manganese cobalt germanide (Mn4Co11Ge5) (space group R-3m) by r2SCAN => magnetization 1.31 T, spin polarization at the Fermi level 26 %
intermetallic Co4Pd2Pt (space group Cmmm) by r2SCAN => magnetization 1.11 T, spin polarization at the Fermi level -60 %
silver manganese chromium selenide (Ag3MnCr2Se6) (space group C2/m) by r2SCAN => magnetization 0.49 T, spin polarization at the Fermi level 97 %
Ni14GeAs (space group P4/mmm) by r2SCAN => magnetization 0.52 T, spin polarization at the Fermi level -71 %